{"formula": "Fe3Pt2Pd", "sg": "P4/mmm, no. 123", "case": "(110) facet, 7.6 Å thick layer", "xc": "MS-PBEl", "remark": "doubtful: it includes the strain energy of another functional's geometry", "γ_surf [J/m^2]": 2.21}
{"formula": "Sr2AgZn", "sg": "P4/mmm, no. 123", "case": "(110) facet, 8.2 Å thick layer", "xc": "r²SCAN", "γ_surf [J/m^2]": 0.59}
{"formula": "Ge3Si6C", "sg": "R3m, no. 160", "case": "(11-20) facet, 5.6 Å thick layer", "xc": "GGA-PBEsol", "remark": "doubtful: the cells may differ in a second way, such as a distortion that only some of them made, so their differences needn't come from the stated change", "γ_surf [J/m^2]": 0.92}
{"formula": "BaSnS3", "sg": "Pnma", "case": "(010) surface, 5.9 Å film", "xc": "r²SCAN+D3(BJ)", "γ_surf [J/m^2]": 0.61}